1. lutetium iodide (LuI2) [Fm-3m]: WC (remark: doubtful: it includes the strain energy of another functional's geometry) formation energy from the elements -1.0 eV atom⁻¹
2. Sn2GeSi5 [Cm]: GFN1-xTB (tight binding) cell volume per atom 24 A^3/atom
3. In2PAs [P3m1], P3m1 order with 38% unlike pairs: HSE06@PBE calculated electronic band gap 0.7 eV
4. Pt2GeSi [P4/mmm]: PBE theoretical density 13.22 g/cc, mean nearest-neighbor separation 2.715 Å, length of lattice vector a 4.453 Å, c-axis lattice parameter 3.109 Å, mean Pt-site bond distance (CN = 8) 2.715 Å
5. Cd2SeS [P-4m2], -1% uniaxial strain along [100]: PBE calculated electronic band gap 0.8 eV
6. scandium indium nitride (Sc5InN6) [P2/m]: WC CBM effective mass 0.26 m₀
7. NbTa2CN2 [Pm], [010] axis strained by +2.25%, remaining dimensions unchanged: r²SCAN mean nearest-neighbor separation 2.098 Å, shortest bond length from N to its first coordination sphere 2.032 Å, maximum first-shell bond length around nitrogen 2.224 Å
8. NbGe2Sb [R3m]: RPBE near-Fermi-level density of states (DOS, window half-width ≈ 0.2 eV) 0.685 states/eV per atom, mean Fermi speed 3.146 10⁵ m/s